Calculations on NaLa3I4 (space group P-3m1) with r2SCAN+rVV10 yield a magnetization M of 0.00 μB per atom. Calculations on F5 Hg3 O1 Ta1 (space group Cm) with r2SCAN+rVV10 yield a volumetric mass density of 9.23 g/cc, an energy relative to competing phases of 46 meV per atom, a cohesion energy of 3.99 eV atom⁻¹ and a DOS at the Fermi level of 0.10 per eV per atom.